{"compound": "the reaction Si2H6* → SiH3SiH2* + H* on Si-terminated TaSi2(10-12) precovered with 9.2 Cl per nm²", "system": "1.53 nm² cell", "method": "r2SCAN+rVV10//rev-vdW-DF2", "remark": "the same calculation in rev-vdW-DF2 missed its lab check on clean surfaces' barriers; the surface itself rearranges; the layer rearranges into a higher form than its reference, and a lower one may exist; the layer has a lower arrangement that the search missed; counts from the reactant's rearranged layer; the top may be too high, as its layer is in a higher form than the reactant's; may include a further rebuilding of the surface; the layer is metastable; no saddle was found on the path", "maximum energy along the proposed path relative to the separately adsorbed products [eV]": 0.85}